Calculations on Zr substituting for W in TiTa6W in Pm-3 (1 in 4) with r2SCAN meta-GGA yield a lattice constant a of 5.255 angstrom, a doped-site bond distance d$_{avg}$, averaged over the 12 nearest neighbours of 3.019 angstrom and a change in cell volume per atom of 1.353 %.
With DFT (PBEsol), we obtain for Zn replacing Al in AlAgSSe in I2$_{1}$2$_{1}$2$_{1}$ (1 in 8) (remark: doubtful) a total magnetic moment per cell of 0.419 μ_B and a largest local magnetic moment (spin contribution) of 0.057 μ_B.